First-principles data

wurtzite ZnO(10-10) face after fluorination to 11.9 F atoms per nm², surface O atom (bonded to 2 Zn, and to Si of the adsorbate; 1.5 Å below the adsorbate-free surface's top heavy atom) beside reacted SiHCl3 (split into Cl2HSi (on O) and Cl (on Zn)), coverage 0.75 per nm² | r2SCAN+rVV10 (remark: the surface is metastable, as it has a lower form; other products may be lower) | smallest bonded O–Zn distance: 1.93 Å | longest O–Zn bond length: 1.99 Å | interatomic distance of the O-Si bond (substrate to adsorbate): 1.63 Å